Calculated properties

ZrCoSi in P4/nmm, (100) slab, 16.7 Å film by HSE -> density of states within about 0.2 eV of the Fermi energy 0.448 states/eV per atom
AlB2-type chromium diboride in P6/mmm, Al(Cr) center, 12.5% Al by optPBE-vdW -> density of states within about 0.4 eV of the Fermi energy 0.578 states/eV per atom, spin polarization P close to the Fermi level 37.77 %, net μ_spin per cell 8.799 μB, maximum site-projected spin moment 1.481 μB
ZnSe in Fm-3m by HSE -> calculated energy gap 0.00 eV; vs measured: ZnSe (F-43m): band gap = 2.7 eV (p-type)
ZrNiSi in I4/mmm, (001) surface, 19.4 Å film by rMS-RPBEl -> surface energy 1.79 J/m2
CoCu3 in C2/m, (010) slab, 3.7 Å film by WC -> magnetization M 0.43 Bohr magnetons per atom
TiNb4Mo5 in P4/mmm by GGA-PBEsol -> mean atomic volume 16.1 Å^3/atom
Co4AlB in I422 by r²SCAN -> mean atomic volume 10.2 Å^3/atom
CaSn2Te3 in Immm by HSE -> calculated energy gap 0.93 eV